Calculated properties

Calculations on ScTiRuIr (F-43m) with DFT (r2SCAN) yield an unscreened Drude ħω_p of 2.24 eV, a position of the lowest plasmon resonance of 13.44 eV, a solar absorptance of an opaque sample of 43 %, a visible transmittance T_vis at a film thickness of 10 nm of 21 % and an average imaginary part of the interband relative permittivity (800–2500 nm) of 42.

Calculations on Zr4Cu2C (Fd-3m) with DFT (r2SCAN) yield an unscreened Drude ħω_p of 2.36 eV, a position of the lowest plasmon resonance of 16.84 eV, a −ε′/ε″ (633 nm) of 0.03, a solar absorptance of an opaque sample of 46 %, a visible transmittance T_vis at a film thickness of 10 nm of 32 % and an average imaginary part of the interband relative permittivity (800–2500 nm) of 37.